Calculated properties

| formula | symmetry | method | result |
|---|---|---|---|
| Fe6 Si1 Zn1 | #123 | DFT-HSE06 | atomic volume 12.4 A^3/atom |
| Pd5 Sb1 Ti1 | #123 | DFT-PBEsol | B<sub>0</sub> 166 GPa |